Calculations on (cyclopentadienyl)tris(dimethylamido)hafnium adsorbed on a full inhibitor layer of 1,2,4-triazole (bound by triazole + OH* → C2H2N3* + H2O; 4.2 per nm²) on amorphous HfO2 with 6.7 OH per nm² (1.19 nm² cell) with rev-vdW-DF2//r²SCAN+rVV10 (remark: not checked against measurements; one patch of a glass that a learned potential made) yield a molecular adsorption energy (negative if bound) of -0.80 eV.
With HSE06-D3(BJ)//r²SCAN+rVV10, we obtain for tetrakis(ethylmethylamido)hafnium adsorbed on amorphous SiO2 surface with a Si-CH3 density of 4.1 nm⁻² (supercell area of 1.45 nm²) (remark: not checked against measurements; one patch of a glass that a learned potential made; the slab may have a lower form) a molecular adsorption energy (negative if bound) of -1.02 eV.
With r²SCAN+rVV10, we obtain for bis(tert-butylimido)bis(dimethylamido)molybdenum adsorbed on a full inhibitor layer of aniline (bound by aniline → C6H6N* + ½ H2; 2.7 per nm²), less one molecule per cell, on bare W(110) (1.48 nm² cell) (remark: not checked against measurements) a molecular adsorption energy (negative if bound) of -1.25 eV.
With ωB97M-V//r²SCAN+rVV10, we obtain for MoO2Cl2 adsorbed on a full inhibitor layer of (dimethylamino)dimethyl(octyl)silane (bound by SiMe2(nOct)(NMe2) + H* → SiC10H23* + C2H7N; 2.7 per nm²), less one molecule per cell, on amorphous Al2O3 with 7.2×10¹⁴ OH/cm² (supercell area of 1.11 nm²) (remark: not checked against measurements; it binds more strongly between the inhibitors; one patch of a glass that a learned potential made; the slab has a lower form) a molecular adsorption energy (negative if bound) of -0.54 eV.
Calculations on Mo(CO)6 adsorbed on a full inhibitor layer of iodoethane (bound by EtI → C2H5* + I*; 1.7 per nm²) on clean TiN(100) (supercell area of 1.78 nm²) with rev-vdW-DF2//r²SCAN+rVV10 (remark: not checked against measurements; its electronic state is in doubt) yield a molecular adsorption energy (negative if bound) of -1.05 eV.
Calculations on tricarbonyl(trimethylenemethane)ruthenium adsorbed on a full inhibitor layer of aniline (bound by aniline → C6H6N* + ½ H2; 3.9 per nm²), less one molecule per cell, on bare copper(100) (supercell area of 1.01 nm²) with r²SCAN+rVV10 (remark: not checked against measurements) yield a molecular adsorption energy (negative if bound) of -0.66 eV.
With optB88-vdW//r²SCAN+rVV10, we obtain for tricarbonyl(trimethylenemethane)ruthenium adsorbed on pristine tetragonal W2N(001) adopting the β-Mo2N structure (supercell area of 1.46 nm²) (remark: not checked against measurements; its electronic state is in doubt; the adsorbed molecule has a nearly broken bond; the slab has a lower form) a molecular adsorption energy (negative if bound) of -4.17 eV.
With r²SCAN+rVV10, we obtain for bis(2,4-dimethylpentadienyl)ruthenium adsorbed on bare platinum(111) (supercell area of 1.07 nm²) (remark: its electronic state is in doubt; the adsorbed molecule has a nearly broken bond) a molecular adsorption energy (negative if bound) of -3.07 eV.
With rev-vdW-DF2//r²SCAN+rVV10, we obtain for tricarbonyl(trimethylenemethane)ruthenium adsorbed on a full inhibitor layer of butanethiol (bound by BuSH → C4H9S* + H*; 2.5 per nm²), less one molecule per cell, on clean TiC(100) (supercell area of 1.21 nm²) (remark: not checked against measurements) a molecular adsorption energy (negative if bound) of -1.39 eV.
With r²SCAN+rVV10, we obtain for bis(1-dimethylamino-2-propoxo)copper adsorbed on a-Si3N4 surface bearing 4.3 NH2 groups and 4.3 NH groups per nm² (supercell area of 2.33 nm²) (remark: not checked against measurements; one patch of a glass that a learned potential made; the slab has a lower form) a molecular adsorption energy (negative if bound) of -1.33 eV.
With optB88-vdW//r²SCAN+rVV10, we obtain for H2 adsorbed on amorphous MoO3 with 4.1 OH per nm² (a model of molybdenum's native oxide), carrying the product of Ru(dmbd)(CO)3 → Ru(dmbd)(CO)2* + CO (supercell area of 1.46 nm²) (remark: not checked against measurements; one patch of a glass that a learned potential made; the precursor's own reaction is doubtful) a molecular adsorption energy (negative if bound) of 0.09 eV.
With rev-vdW-DF2//r²SCAN+rVV10, we obtain for tricarbonyl(trimethylenemethane)ruthenium adsorbed on a full inhibitor layer of butanethiol (bound by BuSH + OH* → C4H9S* + H2O; 5.8 per nm²), less one molecule per cell, on hydroxylated hexagonal La2O3(0001), with 10.0 OH per nm² (1.20 nm² cell) (remark: not checked against measurements; the slab has a lower form; the surface has many forms, and lower ones may exist) a molecular adsorption energy (negative if bound) of -0.58 eV.